First-principles data

DFT-PBEsol predicts that beryllium- and silicon-codoped wurtzite AlN, with 25% and 25% of cation sites occupied, respectively (stress-free, one quasi-random Al24Be12Si12N48 cell) has a c-axis longitudinal acoustic velocity with piezoelectric stiffening of 11.15 km/s.

DFT-r2SCAN gives hexagonal wurtzite Al0.75Sc0.25N with compensating cation and N vacancies at sublattice site fractions of 2.08% and 2.08% respectively (stress-free, one quasi-random Al35Sc12N47 cell) a c-axis longitudinal acoustic velocity with piezoelectric stiffening of 8.92 km/s.

DFT-r2SCAN gives wurtzite-structure Al0.67Sc0.33N with 16.7% of its cation sites occupied by La (stress-free, one quasi-random Al24Sc16La8N48 cell) a c-axis longitudinal acoustic velocity with piezoelectric stiffening of 7.39 km/s.

DFT-r2SCAN predicts that calcium- and titanium-codoped wurtzite GaN, with 25% and 25% of cation sites occupied, respectively (stress-free, one quasi-random Ga24Ca12Ti12N48 cell) (remark: not checked against measurements) has a c-axis longitudinal acoustic velocity with piezoelectric stiffening of 6.81 km/s.